Crystal  System  Method  Result
first intermediate in the aqueous cleavage of the B-O bond of BF2-OSi(OH)3 (a cluster model of borosilicate glass) by acid hydrolysis with H3O⁺  3 further explicit waters, etchant at 1 mol/L, associative path; at this point: adduct  ωB97M-V/SMD//B3LYP-D4  Wiberg bond index of the B–O bond to the leaving group 0.81; intrinsic atomic orbital partial charge on the central boron atom 1.05 e; q_IAO(leaving O) -0.91 e
first transition state in the aqueous cleavage of the B-O bond of B(OH)2-OH by H2O2 (keeping its O-O bond)  3 further explicit waters, etchant at 1 mol/L, associative path; at this point: B-O forms and H transfer  ωB97M-V/SMD//B3LYP-D4  Wiberg bond index of the B–O bond to the leaving group 0.83; intrinsic atomic orbital partial charge on the central boron atom 0.91 e; q_IAO(leaving O) -0.77 e; bond order (Wiberg) of the nascent B–O bond 0.48
second transition state in the aqueous cleavage of the B-O bond of B(OH)2-OSi(OH)3 (a cluster model of borosilicate glass) by acid hydrolysis with H3O⁺  no further explicit waters, etchant at 1 mol/L, associative path; at this point: B-O breaks  ωB97M-V/SMD//B3LYP-D4  Wiberg bond index of the B–O bond to the leaving group 0.38; intrinsic atomic orbital partial charge on the central boron atom 0.97 e; q_IAO(leaving O) -0.78 e
the first transition state in the aqueous cleavage of the B-O bond of B(OH)2-OPO(OH)2 (a cluster model of borophosphosilicate glass) by HF  3 further explicit waters, etchant at 1 mol/L, associative path; at this point: B-F forms and H transfer  ωB97M-V/SMD//B3LYP-D4  Wiberg bond index of the B–O bond to the leaving group 0.82; intrinsic atomic orbital partial charge on the central boron atom 0.95 e; q_IAO(leaving O) -0.84 e; bond order (Wiberg) of the nascent B–F bond 0.23